{"compound": "tetragonal IrPt", "space_group": "P4/nmm", "method": "hybrid DFT (HSE06)", "formation energy per atom [eV per atom]": 0.01}
{"compound": "monoclinic Tl2PbICl3", "space_group": "Cm", "method": "hybrid DFT (HSE06)", "formation energy per atom [eV per atom]": -1.05}
{"compound": "monoclinic SrCaI3Br", "space_group": "C2/m", "method": "rVV10", "formation energy per atom [eV per atom]": -2.10}
{"compound": "trigonal In2Ga4P3As3", "space_group": "P3m1", "method": "DFT (r2SCAN)", "formation energy per atom [eV per atom]": -0.42}
{"compound": "tetragonal TiCu4Al3", "space_group": "I4/mmm", "method": "AM05", "remark": "doubtful: it includes the strain energy of another functional's geometry", "formation energy per atom [eV per atom]": -0.22}
{"compound": "monoclinic Ba4SiGeS4Se4", "space_group": "Pm", "method": "BEEF-vdW", "formation energy per atom [eV per atom]": -1.59}
{"compound": "tetragonal Ti3Cu2", "space_group": "I4/mmm", "method": "DFT (r2SCAN)", "formation energy per atom [eV per atom]": -0.08}
{"compound": "rhombohedral InBiSnS", "space_group": "R3m", "method": "DFT (PBEsol)", "formation energy per atom [eV per atom]": -0.14}
{"compound": "CdZn3Se2STe", "space_group": "Cm", "method": "PET-OMAD-S (machine-learned potential)", "formation energy per atom [eV per atom]": -0.58}
{"compound": "tetragonal ordered Na0.5Li1.5Te", "space_group": "P-4m2", "method": "PBEsol+D3", "formation energy per atom [eV per atom]": -0.98}
{"compound": "monoclinic InB3SbAs3", "space_group": "Pm", "method": "hybrid DFT (HSE06)", "formation energy per atom [eV per atom]": 0.16}
{"compound": "trigonal Zr3V2NbN6", "space_group": "P3m1", "method": "DFT (r2SCAN)", "formation energy per atom [eV per atom]": -1.48}
{"compound": "tetragonal Hf3TiTa4Ge4", "space_group": "I4mm", "method": "DFT (PBEsol)", "formation energy per atom [eV per atom]": -0.57}
{"compound": "CrFeCoPb", "space_group": "F-43m", "method": "r2SCAN+rVV10", "formation energy per atom [eV per atom]": 0.59}
{"compound": "monoclinic Au2HgSiSSe3", "space_group": "Cm", "method": "TPSS", "remark": "doubtful: it includes the strain energy of another functional's geometry", "formation energy per atom [eV per atom]": -0.12}
{"compound": "triclinic TaTiW8", "space_group": "P-1", "method": "PET-MAD-S 1.6 (machine-learned potential)", "formation energy per atom [eV per atom]": -0.08}
{"compound": "orthorhombic CdHg4STe4", "space_group": "Imm2", "method": "DFT (PBEsol)", "formation energy per atom [eV per atom]": -0.21}
{"compound": "monoclinic MoTlOCl4", "space_group": "C2", "method": "r2SCAN+rVV10", "formation energy per atom [eV per atom]": -1.43}
{"compound": "cubic ordered Ga0.75Al0.25", "space_group": "Pm-3m", "method": "DFT (PBEsol)", "formation energy per atom [eV per atom]": 0.03}
{"compound": "trigonal Sc2Au3Zn", "space_group": "P-3m1", "method": "r2SCAN+SOC", "formation energy per atom [eV per atom]": -0.75}
{"compound": "tetragonal PtPd2Si2", "space_group": "P4/mbm", "method": "MACE-MPA-0 (machine-learned potential)", "formation energy per atom [eV per atom]": -0.47}
{"compound": "tetragonal Mg4GaSn", "space_group": "P4/mmm", "method": "PET-MAD-S 1.6 (machine-learned potential)", "formation energy per atom [eV per atom]": -0.18}
{"compound": "trigonal InGa2PBi2", "space_group": "P3m1", "method": "PBEsol+D3(BJ)", "remark": "doubtful: it includes the strain energy of another functional's geometry", "formation energy per atom [eV per atom]": 0.12}
{"compound": "orthorhombic Y3Au2", "space_group": "Cmmm", "method": "SOGGA", "formation energy per atom [eV per atom]": -0.62}
{"compound": "trigonal CsK2Br3", "space_group": "P-3m1", "method": "RPA@r2SCAN", "formation energy per atom [eV per atom]": -2.10}
{"compound": "Ta3N2", "space_group": "R-3c", "method": "DFT (PBEsol)", "formation energy per atom [eV per atom]": -1.10}
{"compound": "tetragonal LaCd2HgSi", "space_group": "I4mm", "method": "optB86b-vdW", "remark": "doubtful: it includes the strain energy of another functional's geometry", "formation energy per atom [eV per atom]": -0.35}
{"compound": "hexagonal Mg2ZnAl", "space_group": "P63/mmc", "method": "DFT (PBEsol)", "formation energy per atom [eV per atom]": 0.04}
{"compound": "tetragonal MgSnBi2", "space_group": "I-42d", "method": "DFT (r2SCAN)", "formation energy per atom [eV per atom]": -0.06}
{"compound": "monoclinic Ba2SrTeS2", "space_group": "Cm", "method": "hybrid DFT (HSE06)", "formation energy per atom [eV per atom]": -2.16}
{"compound": "cubic Zn6GeO8", "space_group": "Fm-3m", "method": "DFT (PBEsol)", "formation energy per atom [eV per atom]": -1.46}
{"compound": "tetragonal TiW3", "space_group": "P4/mmm", "method": "MACE-MPA-0 (machine-learned potential)", "formation energy per atom [eV per atom]": -0.05}